MnCo2O4 (I41/amd) / LDA / density 6.185 g/cm³ / mean distance to the nearest neighbour 1.896 Å / lattice constant a 5.645 Å / lattice constant c 7.981 Å / mean distance from the Co site to its 6 nearest neighbours 1.892 Å
defect chalcopyrite zinc gallium selenide / PBE / theoretical band gap 1.39 eV [measured: band gap 2.2 eV (defect chalcopyrite, 298 K, approximate)]
cubic indium germanate / MS2 / mean electron effective mass 0.17 electron masses
Ag2V3S6Te (P-62m) / LDA / density of states within about 0.4 eV of the Fermi level 0.460 states/eV per atom
CdCl2-type nickel dichloride / LDA+U / largest spin moment on one atom 1.555 μB [measured: ordered moment 2.11 μB (CdCl2 type, for Ni)]
VNb2CN2 (Immm) / PBEsol (remark: doubtful) / density of states within about 0.2 eV of the Fermi level 0.582 states/eV per atom
Ni3Cu3Sn2 (R3m) / r2SCAN / lattice constant a 4.210 Å / lattice constant c 20.73 Å / density 9.456 g/cm³ / mean distance to the nearest neighbour 2.556 Å / shortest distance from Cu to its first shell of neighbours 2.539 Å / longest distance from Cu to its first shell of neighbours 3.008 Å
ordered In0.5Ga0.5P0.5As0.5 (P-4m2), +1.5% equibiaxial strain in (001), other strain components zero / GFN1-xTB (tight binding) / energy relative to the unstrained cell 4.728 meV/atom / mean in-plane stress, positive in tension 1.990 GPa
CuNiTi2O6 (R3) / PET-OMat-S (machine-learned potential) / volume 10.4 Å³ per atom
rhombohedral antimony (R-3m), P = 6 GPa / LDA (remark: doubtful) / density of states within about 0.2 eV of the Fermi level 0.143 states/eV per atom
CuAl5 (P-3m1) / optB86b-vdW / density of states within about 0.4 eV of the Fermi level 0.369 states/eV per atom
strontium hafnium sulfide (SrHfS3) (P4mm) / PBEsol / formation energy -1.74 eV per atom